Calculated properties

| Formula | Case | Functional | Remark | Intensity-weighted ⟨ν̃_harm⟩ [1/cm] |
|---|---|---|---|---|
| low-cristobalite SiO2(101) (single-silanol coverage: 4.9 nm⁻²) | band of the rock of CH3 bonded to Si (mixed with the antisymmetric Si-C stretch of CH3 bonded to Si; the 3rd highest in wavenumber of 3 such; 2 modes per cell) at the reacting site before the step O-SiMe3* + SiCl4 → O-SiCl3* + SiMe3Cl (earlier: SiMe3(NMe2) binds at O-H and loses NMe2 as HNMe2), computational cell 1.6 nm² in area | rev-vdW-DF2 | such values missed their lab check in r2SCAN+rVV10; less sure, as it couples to atoms that were held | 659 |